{"formula": "InGaAl2Sb4", "sg": "Cm", "xc": "DFT-PBEsol", "mean electron mass [m_e]": 0.04}
{"formula": "RbAuS", "case": "(100) film, about 10 Å thick, with Tl for the outermost Au", "xc": "DFT-PBE", "calculated smallest direct gap [eV]": 0.432}